At the DFT-r2SCAN level, BiThTe [No. 129] shows a D_calc of 9.97 g/cc, an energy above the convex hull of competing phases of -28 meV per atom, a cohesive energy (E_coh) of 4.57 eV/atom and a DOS at E_F of 0.42 per eV per atom.

According to HSEsol, HgCd15Zn16Se32 [No. 119] has a D_calc of 5.66 g/cc and an energy above the convex hull of competing phases of 13 meV per atom.

According to DFT-r2SCAN, chalcopyrite copper gallium telluride [No. 122] has a D_calc of 5.91 g/cc, an energy above the convex hull of competing phases of -36 meV per atom and a cohesive energy (E_coh) of 3.16 eV/atom. Experimentally, it has a density of 5.99 g/cm³ (chalcopyrite) and a cohesive energy of 3.239 eV per atom (heat of atomization).

At the DFT-HSE06 level, Y5CuTe4 [I4/m] shows a D_calc of 6.01 g/cc and an energy above the convex hull of competing phases of 32 meV per atom.

According to DFT-r2SCAN, Ca2Ir3O8 [No. 166] has a D_calc of 7.69 g/cc, an energy above the convex hull of competing phases of 56 meV per atom, a cohesive energy (E_coh) of 5.34 eV/atom and a DOS at E_F of 0.23 per eV per atom.

According to r²SCAN+rVV10, arsenopyrite-type FeAsSe has a D_calc of 7.48 g/cc, an energy above the convex hull of competing phases of 30 meV per atom and a cohesive energy (E_coh) of 3.80 eV/atom. As measured, FeAsSe (P21/c) has a density of 7.24 g/cm³ (arsenopyrite type, 298 K, X-ray density).

At the r²SCAN+rVV10 level, Sc5Ge2Se2 [No. 64] shows a D_calc of 4.98 g/cc, an energy above the convex hull of competing phases of 72 meV per atom, a cohesive energy (E_coh) of 5.15 eV/atom and a DOS at E_F of 0.61 per eV per atom.

According to DFT (LDA), LaRu3B2 [No. 191] has a D_calc of 9.84 g/cc, an energy above the convex hull of competing phases of 0 meV per atom and a DOS at E_F of 0.60 per eV per atom.

According to r²SCAN+rVV10, C6Te2F12 [P21/c] has a D_calc of 3.37 g/cc, an energy above the convex hull of competing phases of 325 meV per atom and a cohesive energy (E_coh) of 4.42 eV/atom.

At the r²SCAN+rVV10 level, Li2CaSiSe4 [No. 121] shows a D_calc of 3.73 g/cc, an energy above the convex hull of competing phases of 7 meV per atom and a cohesive energy (E_coh) of 3.96 eV/atom.

According to r²SCAN+rVV10, Mg4ZnSe5 [R3m] has a D_calc of 3.66 g/cc, an energy above the convex hull of competing phases of 30 meV per atom and a cohesive energy (E_coh) of 3.56 eV/atom.

At the DFT-r2SCAN level, Mg2HgTe3 [Cc] shows a D_calc of 5.10 g/cc, an energy above the convex hull of competing phases of 11 meV per atom and a cohesive energy (E_coh) of 2.55 eV/atom.

According to r²SCAN+rVV10, Sc3Hf4N8 [No. 12] has a D_calc of 8.83 g/cc, an energy above the convex hull of competing phases of 84 meV per atom, a cohesive energy (E_coh) of 7.22 eV/atom and a DOS at E_F of 0.11 per eV per atom.

At the DFT-r2SCAN level, Sr2Cu3Sn5 [Ibam] shows a D_calc of 6.72 g/cc, an energy above the convex hull of competing phases of 29 meV per atom, a cohesive energy (E_coh) of 3.50 eV/atom and a DOS at E_F of 0.36 per eV per atom.

According to DFT-r2SCAN, NaCa3RuO6 [No. 167] has a D_calc of 4.15 g/cc, an energy above the convex hull of competing phases of -27 meV per atom and a cohesive energy (E_coh) of 5.25 eV/atom.

According to PBE0, Mg15ZrSi16O48 [Cmm2] has a D_calc of 4.22 g/cc and an energy above the convex hull of competing phases of 300 meV per atom.

At the r²SCAN+rVV10 level, GaGe6Te8 [R-3] shows a D_calc of 5.72 g/cc, an energy above the convex hull of competing phases of 123 meV per atom, a cohesive energy (E_coh) of 3.16 eV/atom and a DOS at E_F of 0.50 per eV per atom.

At the r²SCAN+rVV10 level, Ag2BeSiSe4 [No. 82] shows a D_calc of 5.36 g/cc, an energy above the convex hull of competing phases of 19 meV per atom and a cohesive energy (E_coh) of 3.70 eV/atom.

At the DFT-r2SCAN level, Li12Mo5O17 [No. 2] shows a D_calc of 4.60 g/cc, an energy above the convex hull of competing phases of 51 meV per atom and a cohesive energy (E_coh) of 5.00 eV/atom.

According to DFT-r2SCAN, Dy2Mn3Si5 [P4/mnc] has a D_calc of 6.78 g/cc, an energy above the convex hull of competing phases of -10 meV per atom and a DOS at E_F of 0.40 per eV per atom.

At the DFT-r2SCAN level, Ni2CuSi4 [No. 166] shows a D_calc of 5.28 g/cc, an energy above the convex hull of competing phases of 31 meV per atom, a cohesive energy (E_coh) of 4.83 eV/atom and a DOS at E_F of 0.23 per eV per atom.

At the HSEsol level, Rb16K7MgRh8Cl48 [No. 8] shows a D_calc of 2.78 g/cc and an energy above the convex hull of competing phases of 18 meV per atom.

At the DFT-r2SCAN level, CaTa3S6 [No. 193] shows a D_calc of 6.20 g/cc, an energy above the convex hull of competing phases of -33 meV per atom, a cohesive energy (E_coh) of 5.91 eV/atom and a DOS at E_F of 0.34 per eV per atom.

At the DFT-r2SCAN level, NiNb4S8 [No. 194] shows a D_calc of 4.91 g/cc, an energy above the convex hull of competing phases of -8 meV per atom, a cohesive energy (E_coh) of 5.36 eV/atom and a DOS at E_F of 0.31 per eV per atom.

At the DFT-r2SCAN level, GeSi7 [P-43m] shows a D_calc of 2.73 g/cc, an energy above the convex hull of competing phases of 4 meV per atom and a cohesive energy (E_coh) of 4.57 eV/atom.

At the DFT-r2SCAN level, BaPtSi3 [No. 107] shows a D_calc of 7.02 g/cc, an energy above the convex hull of competing phases of 14 meV per atom, a cohesive energy (E_coh) of 4.99 eV/atom and a DOS at E_F of 0.33 per eV per atom.

At the r²SCAN+rVV10 level, KSnAs [No. 186] shows a D_calc of 4.16 g/cc, an energy above the convex hull of competing phases of -36 meV per atom and a cohesive energy (E_coh) of 2.99 eV/atom.

According to DFT-r2SCAN, Ta3Tc [No. 123] has a D_calc of 15.70 g/cc, an energy above the convex hull of competing phases of 17 meV per atom, a cohesive energy (E_coh) of 7.85 eV/atom and a DOS at E_F of 0.56 per eV per atom.

At the DFT-r2SCAN level, bismuth iridate (Bi2Ir2O7) [No. 227] shows a D_calc of 11.01 g/cc, an energy above the convex hull of competing phases of -9 meV per atom, a cohesive energy (E_coh) of 4.63 eV/atom and a DOS at E_F of 0.37 per eV per atom.

At the DFT-r2SCAN level, Ni3In2S2 [No. 166] shows a D_calc of 6.94 g/cc, an energy above the convex hull of competing phases of -66 meV per atom, a cohesive energy (E_coh) of 4.01 eV/atom and a DOS at E_F of 0.42 per eV per atom.

According to r²SCAN+U, Ca16SnV15O48 [No. 2] has a D_calc of 4.38 g/cc and an energy above the convex hull of competing phases of 8 meV per atom.

According to DFT-r2SCAN, Pb3ZrTi2O9 [No. 25] has a D_calc of 7.76 g/cc, an energy above the convex hull of competing phases of 22 meV per atom and a cohesive energy (E_coh) of 5.84 eV/atom.